{"formula": "C-type yttrium(III) oxide", "case": "defect pair of nitrogen incorporated on the oxygen sublattice and an oxygen vacancy, charge 0, spin 1/2, about C1 symmetry, nucleus: Y with 4 O at 2.20 to 2.34 Å and 1 N at 2.25 Å, 4.25 Å from the atom with the most spin", "xc": "DD-PBE0 on HSE06 geometries", "remark": "hardly checked against measurements for such a metal; the orbital term is left out, and may be large; the isotropic part lacks core polarization", "⁸⁹Y Fermi contact coupling a_iso [MHz]": -35.7, "⁸⁹Y dipolar hyperfine coupling constant T (A∥ = A_iso + 2T) [MHz]": -3.39}